Simulation summary

GW (G0W0 from PBE) gives c-boron nitride a calculated energy gap of 5.96 eV. In the lab, it shows a band gap of 6.5 eV (cubic). PW91 predicts that C49 hafnium disilicide (110) (space group Cmcm, No. 63) (7.1 Å thick film) has an average DOS within approximately ±0.2 eV of the Fermi level of 0.404 states/eV per atom.